Crystal; Space group; System; Functional; Remark; Result; expt.
TiCrAs2; P-3m1; (0001) surface, ending in half a plane of Cr over As; r2SCAN; -; atom-projected moment m of the Cr atoms closest to the surface 3.55 μ_B; -
1T-tin diselenide; P-3m1; interstitial Sn (Sn_i); r2SCAN+rVV10 with HSE06 band edges; further charges may be stable; full width at half maximum of the emission band at 300 K for electron capture at charge +4 0.16 eV; -
BaB2Se6; Cmce; interstitial H; r2SCAN with HSE06 band edges; -; "transition level ε(+1/−1) measured from the VBM 0.80 eV; transition level ε(+1/−1) measured down from the CBM 1.92 eV"; -
(110)-oriented Cu2Al2Se3S surface; C2; outermost layer Cu, subsurface Se, from the bulk band edges; r2SCAN; -; electron affinity χ 3.56 eV; -
AuV2S4; Imm2; (031) surface, ending in S over S and V and, on the other side, ending in V over S and Au; r2SCAN; -; "average surface energy 0.79 J/m²; azimuthally averaged mean surface stress (tensile > 0) 1.0 N/m"; -
Bi2AsS2; C2/m; Br substituting for S (BrS), site 4i at 0.47 0 0.76; DD-RSH-CAM; -; "transition level ε(+1/0) measured from the VBM 0.55 eV; transition level ε(+1/0) measured down from the CBM 0.00 eV"; -
wurtzite ZnO; P63mc; N on O's site next to interstitial Zn; PBE0; -; "association energy (N_O⁰ + Zn_i⁺² ⇌ (N_O-Zn_i)⁺², positive means attraction) 0.33 eV; association energy (N_O⁻¹ + Zn_i⁺² ⇌ (N_O-Zn_i)⁺¹, positive means attraction) 1.61 eV"; -
MgSb2O4; P42/mbc; -; r2SCAN; -; "ΔE_hull 0.0 meV/atom; cohesive energy per atom 4.51 eV atom⁻¹; density 5.11 g/cm3; formation energy per atom including spin-orbit coupling -1.901 eV atom⁻¹"; density 5.09 g/cm³